DFT results

DFT-HSE06 predicts that In2GaP2Sb in I-4m2 (at 1 GPa) has a theoretical minimum vertical band gap of 0.869 eV.
HISS+SOC gives CaAgAl6 in P4/mmm a theoretical band gap Eg of 0.00 eV.